[r2SCAN] beta-gallia (C2/m, #12), Sr-on-Ga substitution (Sr_Ga), charge state -1, on the octahedral gallium site: Sr displacement from the ideal lattice site = 0.23 Å